PBE+U predicts that cubic MnRuGd<sub>2</sub>O<sub>6</sub> in Fm-3m (constrained to the La<sub>2</sub>RuMnO<sub>6</sub> lattice) (remark: doubtful) has a density of electronic states g(E) within roughly 0.2 eV on either side of the Fermi level of 0.420 states/eV per atom and a spin polarization ratio near the Fermi energy of -25.23 %.